Calculated properties

Mg6TaNbN6 (space group Amm2) by DFT-PBEsol => volume 13 Å³/atom
Ga2Al2TeSe5 (space group Cm) by HSE06+D3(BJ) => energy of formation -0.8 eV/atom
Mg2C (space group Fm-3m), -1.5% biaxial strain in the (001) plane by DFT-PBEsol => volume 13 Å³/atom
trigonal SrPbZn2O2S2 (space group P3m1) by DFT (LDA) (remark: doubtful: it includes the strain energy of another functional's geometry) => energy of formation -1.6 eV/atom